{"formula": "a-InGaZnO4", "case": "O atom (of those within 4 Å) whose 1s level changes most at an O vacancy (charge +2)", "xc": "LAK with a full core hole on r2SCAN geometries", "remark": "such values missed their lab check; a learned potential made the glass; some sites include a lasting rearrangement of the glass", "O K-edge onset shift relative to the same atom without the defect, averaged over the 3 sites bonded to 2 Ga and 2 Zn [eV]": -0.34, "O K-edge onset shift relative to the same atom without the defect, averaged over the 4 sites bonded to 2 In and 1 Ga [eV]": -0.39, "shift of the onset of the O K-edge absorption (relative to the same atom without the defect, mean over the 9 sites where it's bonded to 2 In, 1 Ga and 1 Zn) [eV]": 0.00, "O K-edge onset shift relative to the same atom without the defect, averaged over the 6 sites bonded to 3 In and 1 Ga [eV]": 0.01, "O K-edge onset shift relative to the same atom without the defect, averaged over the 4 sites bonded to 3 In and 1 Zn [eV]": -0.26, "O K-edge onset shift relative to the same atom without the defect, averaged over the 6 sites bonded to 1 In and 2 Ga [eV]": 0.17}